Simulation summary

KLiCrO₄ (I4̄), Ta incorporated on the Cr sublattice (Ta_Cr), 1 in 4
functional: DFT-r2SCAN
total magnetic moment per cell: 1 μ_B

AuAg₁₂Sn₆ (R3̄)
functional: DFT-HSE06
N(E) within ~0.4 eV of EF: 0.255 states/eV per atom

Sc₂S₃ (Fddd), (010) slab, 10.3 Å film
functional: DFT-HSE06
theoretical minimum direct band gap: 2.187 eV
experiment: bulk Sc2S3 (Fddd): band gap 2.8 eV

W3Mo5 (P4mm), neutral W-on-Mo antisite (site 1 of 4), 32-atom cell
functional: DFT-HSE06
N(E) within ~0.4 eV of EF: 0.404 states/eV per atom